First-principles data

At the optB88-vdW//r2SCAN+rVV10 level, the reaction [C5HF6O2]* + Mo(CO)6 → [C5HF6O2]Mo(CO)5* + CO at a full inhibitor layer of hexafluoroacetylacetone (enol) (bound by Hhfac → C5HO2F6* + ½ H2; 2.8 per nm²), less one molecule per cell, on TiN(100) (clean surface) (1.78 nm² supercell) (remark: not checked against measurements; from a constrained structure, not a true saddle; its electronic state is in doubt) shows an ETS − E(separated reactants) of 2.37 eV and an activation energy from the adsorbed state of 3.01 eV. According to optB88-vdW//r2SCAN+rVV10, the reaction O-H* + MoO2(acac)2 → O-MoO2(acac)* + Hacac (MoO2(acac)2 = bis(acetylacetonato)dioxomolybdenum) at a full inhibitor layer of acetylacetone (enol) (bound by Hacac + OH* → C5H7O2* + H2O; 3.6 per nm²), less one molecule per cell, on amorphous Al2O3 surface with an OH density of 7.2 nm⁻² (1.11 nm² supercell) (remark: not checked against measurements; one patch of a glass that a learned potential made; the inhibitors move aside, over an unknown barrier; the slab has a lower form; the top may be a constrained point on the way into the layer) has an ETS − E(separated reactants) of -0.16 eV. At the rev-vdW-DF2//r2SCAN+rVV10 level, the reaction O-H* + Mo(MeCp)(CO)2(NO) → O-Mo(CO)2(NO)* + MeCpH (Mo(MeCp)(CO)2(NO) = dicarbonyl(methylcyclopentadienyl)(nitrosyl)molybdenum) at a full inhibitor layer of (dimethylamino)trimethylsilane (bound by SiMe3(NMe2) + H* → SiC3H9* + C2H7N; 2.8 per nm²), less one molecule per cell, on amorphous SiO2 surface with an OH density of 4.1 nm⁻² (1.45 nm² supercell) (remark: not checked against measurements; from a constrained structure, not a true saddle; one patch of a glass that a learned potential made; the slab has a lower form) shows an ETS − E(separated reactants) of 0.71 eV, an activation energy from the adsorbed state of 1.37 eV and an increase in TS energy caused by the inhibitor, relative to the uninhibited surface, each at its best site of -0.07 eV. At the r2SCAN+rVV10 level, the reaction [C6H6N]* + Ta(NtBu)(NMe2)3 → NMe2* + [C6H6N]Ta(NtBu)(NMe2)2 (Ta(NtBu)(NMe2)3 = (tert-butylimido)tris(dimethylamido)tantalum) at a full inhibitor layer of aniline (bound by aniline → C6H6N* + ½ H2; 5.4 per nm²) on Cu(111) (clean surface) (1.48 nm² supercell) (remark: not checked against measurements; a surface atom is drawn up, over an unknown barrier; an inhibitor lifts off the surface, over an unknown barrier; from a constrained structure, not a true saddle; the products lie above the transition state) shows an ETS − E(separated reactants) of 1.40 eV. At the HSE06-D3(BJ)//r2SCAN+rVV10 with a ωB97M-V cluster correction level, the reaction MoF6 → MoF5(Cl)* + F* (in which the surface's Si-Cl bond parts, with what it took from the surface in brackets) on β-Si3N4(0001) with 6.0 Cl and 6.0 NH per nm² (1.50 nm² cell) (remark: r2SCAN+rVV10 missed its lab check on barriers) shows an ETS − E(separated reactants) of 1.54 eV. At the optB88-vdW//r2SCAN+rVV10 level, the reaction O-[C3H9Si]* + Hf(NMe2)4 → O-Hf(NMe2)3* + [C3H9Si]NMe2 (Hf(NMe2)4 = tetrakis(dimethylamido)hafnium) at a full inhibitor layer of (dimethylamino)trimethylsilane (bound by SiMe3(NMe2) + H* → SiC3H9* + C2H7N; 3.1 per nm²) on monoclinic HfO2(-111) hydroxylated to 2.3 OH/nm² at terminal sites and 2.3 OH/nm² at bridging sites (1.31 nm² supercell) (remark: not checked against measurements; from a constrained structure, not a true saddle) shows an ETS − E(separated reactants) of 2.69 eV and an activation energy from the adsorbed state of 3.59 eV. At the rev-vdW-DF2//r2SCAN+rVV10 level, the reaction Ru(tmm)(CO)3 → Ru(tmm)(CO)2* + CO* (Ru(tmm)(CO)3 = tricarbonyl(trimethylenemethane)ruthenium) at a full inhibitor layer of butanethiol (bound by BuSH → C4H9S* + ½ H2; 6.1 per nm²) on W(110) (clean surface) (1.48 nm² supercell) (remark: not checked against measurements; the inhibitors move aside, over an unknown barrier; the top may be a constrained point on the way into the layer) shows an ETS − E(separated reactants) of 5.97 eV and an increase in TS energy caused by the inhibitor, relative to the uninhibited surface, each at its best site of 10.89 eV. At the rev-vdW-DF2//r2SCAN+rVV10 level, the reaction MoO2Cl2 → MoO2Cl* + Cl* at a full inhibitor layer of (dimethylamino)trimethylsilane (bound by SiMe3(NMe2) → SiC3H9* + C2H6N*; 1.1 per nm²), less one molecule per cell, on Mo(110), with half a layer of O in threefold hollows (2×1) (1.82 nm² cell) (remark: not checked against measurements; an unconfirmed saddle) shows an ETS − E(separated reactants) of -1.87 eV, an activation energy from the adsorbed state of 0.37 eV and an increase in TS energy caused by the inhibitor, relative to the uninhibited surface, each at its best site of -0.17 eV. According to optB88-vdW//r2SCAN+rVV10, the reaction MoO2Cl2 → MoOCl2* + O* at a full inhibitor layer of (dimethylamino)trimethylsilane (bound by SiMe3(NMe2) → SiC5H14N* + ½ H2; 0.9 per nm²) on pristine NiSi(010) in the Pnma setting, where b is the smallest lattice parameter (1.13 nm² supercell) (remark: not checked against measurements; from a constrained structure, not a true saddle; the slab has a lower form) has an ETS − E(separated reactants) of -2.50 eV and an increase in TS energy caused by the inhibitor, relative to the uninhibited surface, each at its best site of -0.96 eV. According to r2SCAN+rVV10, the reaction Ru(acac)2(CO)2 → Ru(acac)2(CO)* + CO* (Ru(acac)2(CO)2 = bis(acetylacetonato)dicarbonylruthenium) at a full inhibitor layer of butanethiol (bound by BuSH → C4H9S* + ½ H2; 5.7 per nm²) on Ru(0001) (clean surface) (1.57 nm² supercell) (remark: not checked against measurements; a surface atom is drawn up, over an unknown barrier; from a constrained structure, not a true saddle) has an ETS − E(separated reactants) of 5.18 eV, an activation energy from the adsorbed state of 5.79 eV and an increase in TS energy caused by the inhibitor, relative to the uninhibited surface, each at its best site of 8.99 eV. According to optB88-vdW//r2SCAN+rVV10, the reaction O-H* + HfCl4 → O-HfCl3* + HCl at a full inhibitor layer of ethanol (bound by EtOH + OH* → C2H5O* + H2O; 3.4 per nm²) on amorphous MoO3 surface bearing 4.1 OH groups per square nanometer, a model of the native oxide on Mo metal (1.46 nm² supercell) (remark: not checked against measurements; from a constrained structure, not a true saddle; one patch of a glass that a learned potential made) has an ETS − E(separated reactants) of -0.69 eV, an activation energy from the adsorbed state of 1.01 eV and an increase in TS energy caused by the inhibitor, relative to the uninhibited surface, each at its best site of -0.03 eV. At the HSE06-D3(BJ)//r2SCAN+rVV10 level, the reaction [C6H6N]* + MoO2Cl2 → Cl* + [C6H6N]MoO2Cl at a full inhibitor layer of aniline (bound by aniline + OH* → C6H6N* + H2O; 4.9 per nm²), less one molecule per cell, on hydroxylated (0001) surface of wurtzite ZnO with 5.6 bridging OH groups per nm² (1.44 nm² supercell) (remark: not checked against measurements; an unconfirmed saddle; the polar slab has an unscreened field) shows an ETS − E(separated reactants) of -0.75 eV and an activation energy from the adsorbed state of 0.07 eV. At the HSE06-D3(BJ)//r2SCAN+rVV10 level, the reaction Mo(cht)(CO)3 → Mo(cht)(CO)2* + CO (Mo(cht)(CO)3 = tricarbonyl(cycloheptatriene)molybdenum) on hydroxylated m-ZrO2(-111) with 4.5 bridging OH/nm² (1.33 nm² supercell) (remark: r2SCAN+rVV10 missed its lab check on barriers; the saddle may be that of another motion) shows an ETS − E(separated reactants) of 0.70 eV. According to r2SCAN+rVV10, the reaction MoF6 → MoF5* + F* on H-terminated Ge(100)-(2×1), one H per surface dimer atom (1.28 nm² supercell) (remark: this method missed its lab check on barriers; a structure isn't fully relaxed; its electronic state is in doubt) has an ETS − E(separated reactants) of 1.00 eV. According to optB88-vdW//r2SCAN+rVV10, the reaction O-[C3H9Si]* + HfCl4 → O-HfCl3* + [C3H9Si]Cl at a full inhibitor layer of (dimethylamino)trimethylsilane (bound by SiMe3(NMe2) + H* → SiC3H9* + C2H7N; 3.3 per nm²) on Si0.5Ge0.5(100) with OH on the Si end and H on the Ge end of each dimer, placed on alternate sides of the row (1.22 nm² supercell) (remark: not checked against measurements; a higher saddle may lie on the way; one random arrangement of the alloy) has an ETS − E(separated reactants) of 2.26 eV and an activation energy from the adsorbed state of 2.74 eV.